manganese nickel antimonide (Mn<sub>6</sub>NiSb<sub>6</sub>) [P-62m]
functional: r2SCAN meta-GGA
formation energy from the elements: -0.20 eV/atom

RbNaCrN2 [P-1]
functional: r2SCAN meta-GGA
formation energy from the elements: -0.43 eV/atom

lanthanum chromium vanadium oxide (La<sub>2</sub>CrVO<sub>6</sub>) [C2/m]
functional: r2SCAN+U
formation energy from the elements: -3.23 eV/atom

scandium iron hydride (ScFeH<sub>3</sub>) [Pm-3m]
functional: r2SCAN meta-GGA
formation energy from the elements: -0.40 eV/atom

Ba<sub>2</sub>InBS<sub>5</sub> [Cm]
functional: r2SCAN meta-GGA
formation energy from the elements: -1.46 eV/atom

rubidium potassium palladium arsenide (RbKPdAs<sub>2</sub>) [Cmcm]
functional: HSEsol
formation energy from the elements: -0.62 eV/atom

cesium silver telluride (CsAgTe<sub>2</sub>) [P4/nmm]
functional: r2SCAN meta-GGA
formation energy from the elements: -0.61 eV/atom

W2Mn3B5 [Amm2]
functional: r2SCAN meta-GGA
formation energy from the elements: -0.43 eV/atom

molybdenum arsenide (Mo<sub>3</sub>As<sub>2</sub>) [P4/m]
functional: r2SCAN meta-GGA
formation energy from the elements: -0.13 eV/atom

RuOF<sub>3</sub> [C2]
functional: r2SCAN meta-GGA
formation energy from the elements: -1.70 eV/atom

LiGa<sub>2</sub>O<sub>3</sub>(OH) [Pm]
functional: r2SCAN meta-GGA
formation energy from the elements: -1.90 eV/atom

NaCrP<sub>2</sub>Se<sub>6</sub> [C2]
functional: r2SCAN+rVV10
formation energy from the elements: -0.56 eV/atom

LiPbOBr [Pnma]
functional: r2SCAN meta-GGA
formation energy from the elements: -1.52 eV/atom

Li9Rh4Cd2In5 [R3m]
functional: r2SCAN+rVV10
formation energy from the elements: -0.33 eV/atom

LaRhP [I41md]
functional: r2SCAN meta-GGA
formation energy from the elements: -1.40 eV/atom

niobium(IV) bromide [Cc]
functional: r2SCAN+rVV10
formation energy from the elements: -1.01 eV/atom